Computed values

- δ-Al3Ni2, neutral point defect Ni_Al (6-fold site), simulation box of 30 atoms: DFT (PBE) density of states within about 0.4 eV of the Fermi energy 0.413 states/eV per atom
- ScCu2N2Cl (P-6m2), point defect Sr_Sc, 1 out of 4: DFT (r2SCAN) density of states within about 0.4 eV of the Fermi energy 0.775 states/eV per atom